At the SevenNet-0 (machine-learned potential) level, Ga2AlP2As (No. 44) (remark: without LO-TO splitting) shows a top optical phonon of 383 cm-1.